Simulation summary

At the scalar-relativistic r2SCAN level, an isolated system of one neutral silicon atom and one neutral calcium atom (lowest-energy state found, classical scattering from the repulsive branch, Si incident on Ca at rest, as a function of laboratory energy) (remark: not checked against measurements) shows a nuclear stopping cross section (at 170 eV) of 275 eV Å², a nuclear stopping cross section (at 510 eV) of 456 eV Å², a nuclear stopping cross section (at 1701 eV) of 652 eV Å² and a nuclear stopping cross section (at 5102 eV) of 849 eV Å². According to scalar-relativistic r2SCAN, an isolated system of one neutral copper atom and one neutral molybdenum atom (lowest-energy state found, classical scattering from the repulsive branch, Cu incident on Mo at rest, as a function of laboratory energy) (remark: not checked against measurements) has a nuclear stopping cross section (at 166 eV) of 310 eV Å², a nuclear stopping cross section (at 499 eV) of 587 eV Å², a nuclear stopping cross section (at 1662 eV) of 1100 eV Å² and a nuclear stopping cross section (at 4987 eV) of 1790 eV Å². According to scalar-relativistic r2SCAN, an isolated system of one neutral rhenium atom and one neutral platinum atom (lowest-energy state found, classical scattering from the repulsive branch, Pt incident on Re at rest, as a function of laboratory energy) (remark: not checked against measurements) has a nuclear stopping cross section (at 205 eV) of 542 eV Å², a nuclear stopping cross section (at 614 eV) of 1120 eV Å², a nuclear stopping cross section (at 2048 eV) of 2260 eV Å² and a nuclear stopping cross section (at 6143 eV) of 4010 eV Å². At the scalar-relativistic r2SCAN level, an isolated system of one neutral scandium atom and one neutral antimony atom (lowest-energy state found, classical scattering from the repulsive branch, Sc incident on Sb at rest, as a function of laboratory energy) (remark: not checked against measurements) shows a nuclear stopping cross section (at 137 eV) of 256 eV Å², a nuclear stopping cross section (at 411 eV) of 458 eV Å², a nuclear stopping cross section (at 1369 eV) of 779 eV Å² and a nuclear stopping cross section (at 4108 eV) of 1180 eV Å².